## Fe5Ni3 (C222, orthorhombic), +1% (001) biaxial strain
EAM (force field) results
remark: doubtful: it relaxed to a cell whose proportions differ from the given one's by over 8%
elastic strain energy: 3.753 meV/atom
mean biaxial stress (tension positive): 5.303 GPa

## brookite titanium(IV) oxide
TPSS results
calculated band gap: 2.43 eV
measured: band gap = 3.2 eV (brookite)

## Ga3NSe3 (P-62m, hexagonal)
PET-OMat-S+D3(BJ) (machine-learned potential) results
stiffness matrix element C11: 14.15 GPa
stiffness matrix element C12: 6.33 GPa
stiffness matrix element C13: -1.16 GPa
stiffness matrix element C33: 115.8 GPa
stiffness matrix element C44: -34.40 GPa

## RuCuGa2 (P4/mmm, tetragonal), under 6 GPa pressure
LDA results
density of electronic states g(E) within roughly 0.2 eV on either side of the Fermi level: 0.297 states/eV per atom
avg. Fermi velocity vF: 6.594 10⁵ m/s

## IrPt2NiGe2 (P-4m2, tetragonal)
SevenNet-l3i5 (machine-learned potential) results
mean atomic volume: 14.9 Å³/atom

## InGa3Al2N6 (P-4m2), +3% biaxial strain in the (001) plane
PBE results
remark: without LO-TO splitting
highest Γ-point phonon frequency: 706 cm⁻¹

## molybdenum(IV) selenide, two-dimensional structure
HSE06 results
calculated smallest valence-to-conduction band gap at the same k-point: 2.064 eV

## ordered Mg0.5Zn0.5O (P-4m2, tetragonal)
LDA results
remark: doubtful; without LO-TO splitting
highest Γ-point phonon frequency: 559 cm⁻¹